Simulation summary

Within PBEsol+DMFT, NiCN2 in R-3m is found to have a maximum PM-phase persistent d-shell moment of 1.770 μ_B and a max. instantaneous d moment of 1.837 μ_B.

hexagonal LaCo3B2 in No. 191 was studied in PBEsol+DMFT, where its maximum PM-phase persistent d-shell moment equals 0.154 μ_B, its max. instantaneous d moment equals 1.427 μ_B and its quasiparticle mass enhancement factor m*/mb equals 1.343.

tetragonal Ni5Li in No. 123 was studied in PBEsol+DMFT, where its maximum PM-phase persistent d-shell moment equals 0.322 μ_B, its max. instantaneous d moment equals 1.040 μ_B and its quasiparticle mass enhancement factor m*/mb equals 2.264.

trigonal ScTiSnN in No. 164 was studied in PBEsol+DMFT, where its maximum PM-phase persistent d-shell moment equals 0.141 μ_B, its max. instantaneous d moment equals 1.574 μ_B and its quasiparticle mass enhancement factor m*/mb equals 1.127.

Within PBEsol+DMFT, tetragonal iron trigallide in No. 136 is found to have a maximum PM-phase persistent d-shell moment of 0.042 μ_B and a max. instantaneous d moment of 1.669 μ_B.

Within PBEsol+DMFT, trigonal Ti3VC2Sb2 in No. 156 is found to have a maximum PM-phase persistent d-shell moment of 0.154 μ_B, a max. instantaneous d moment of 1.828 μ_B and a quasiparticle mass enhancement factor m*/mb of 1.144.

Within PBEsol+DMFT, orthorhombic Ti2SiGe3 in No. 38 is found to have a maximum PM-phase persistent d-shell moment of 0.200 μ_B, a max. instantaneous d moment of 1.648 μ_B and a quasiparticle mass enhancement factor m*/mb of 1.143.

Within PBEsol+DMFT, AlCo3Pt2 in P2/m (on the lattice of FeCo3Pt2) is found to have a maximum PM-phase persistent d-shell moment of 0.617 μ_B, a max. instantaneous d moment of 1.541 μ_B and a quasiparticle mass enhancement factor m*/mb of 1.791.

orthorhombic Ti3Pt2PdCu2Al in No. 38 was studied in PBEsol+DMFT, where its maximum PM-phase persistent d-shell moment equals 0.275 μ_B, its max. instantaneous d moment equals 1.646 μ_B and its quasiparticle mass enhancement factor m*/mb equals 1.211.

Within PBEsol+DMFT, cubic In2MnMgF6 in No. 225 is found to have a maximum PM-phase persistent d-shell moment of 4.914 μ_B and a max. instantaneous d moment of 4.922 μ_B.

Within PBEsol+DMFT, ZrTiZn in P4/nmm is found to have a maximum PM-phase persistent d-shell moment of 0.177 μ_B, a max. instantaneous d moment of 1.699 μ_B and a quasiparticle mass enhancement factor m*/mb of 1.087.

Within PBEsol+DMFT, tetragonal Ti4NbCo in No. 123 is found to have a maximum PM-phase persistent d-shell moment of 0.327 μ_B, a max. instantaneous d moment of 1.780 μ_B and a quasiparticle mass enhancement factor m*/mb of 1.273.

VW2CN2 in Amm2 (on the lattice of NbW2CN2) was studied in PBEsol+DMFT, where its maximum PM-phase persistent d-shell moment equals 0.130 μ_B, its max. instantaneous d moment equals 1.732 μ_B and its quasiparticle mass enhancement factor m*/mb equals 1.084.

Within PBEsol+DMFT, V3Ir5 in Amm2 is found to have a maximum PM-phase persistent d-shell moment of 0.419 μ_B, a max. instantaneous d moment of 1.900 μ_B and a quasiparticle mass enhancement factor m*/mb of 1.247.

Within PBEsol+DMFT, rhombohedral Co3NiSi4 in No. 146 is found to have a maximum PM-phase persistent d-shell moment of 0.070 μ_B, a max. instantaneous d moment of 1.315 μ_B and a quasiparticle mass enhancement factor m*/mb of 1.210.

Ca2IrRhAg in Cm was studied in PBEsol+DMFT, where its maximum PM-phase persistent d-shell moment equals 0.144 μ_B, its max. instantaneous d moment equals 1.103 μ_B and its quasiparticle mass enhancement factor m*/mb equals 1.093.

tetragonal KCoO2 in No. 129 (under biaxial strain of +2% in the (001) plane, other dimensions fixed) was studied in PBEsol+DMFT (remark: not the ground state), where its maximum PM-phase persistent d-shell moment equals 3.675 μ_B and its max. instantaneous d moment equals 3.711 μ_B.

Within PBEsol+DMFT, orthorhombic V5Ga in No. 65 is found to have a maximum PM-phase persistent d-shell moment of 0.356 μ_B, a max. instantaneous d moment of 1.937 μ_B and a quasiparticle mass enhancement factor m*/mb of 1.323.

Within PBEsol+DMFT, tetragonal barium cuprate in No. 123 is found to have a maximum PM-phase persistent d-shell moment of 0.086 μ_B, a max. instantaneous d moment of 0.675 μ_B and a quasiparticle mass enhancement factor m*/mb of 1.215.

tetragonal Fe3Pt2Ni in No. 123 was studied in PBEsol+DMFT, where its maximum PM-phase persistent d-shell moment equals 2.606 μ_B and its max. instantaneous d moment equals 2.829 μ_B.

Within PBEsol+DMFT, LaHfPd2 in P4/mmm is found to have a maximum PM-phase persistent d-shell moment of 0.026 μ_B, a max. instantaneous d moment of 0.794 μ_B and a quasiparticle mass enhancement factor m*/mb of 1.006.

Within PBEsol+DMFT, δ′-dititanium nitride is found to have a maximum PM-phase persistent d-shell moment of 0.101 μ_B, a max. instantaneous d moment of 1.557 μ_B and a quasiparticle mass enhancement factor m*/mb of 1.203.

NaYRuH6 in F-43m was studied in PBEsol+DMFT, where its maximum PM-phase persistent d-shell moment equals 0.019 μ_B and its max. instantaneous d moment equals 1.278 μ_B.

monoclinic W2NbC2Si in No. 8 was studied in PBEsol+DMFT, where its maximum PM-phase persistent d-shell moment equals 0.078 μ_B, its max. instantaneous d moment equals 1.694 μ_B and its quasiparticle mass enhancement factor m*/mb equals 1.028.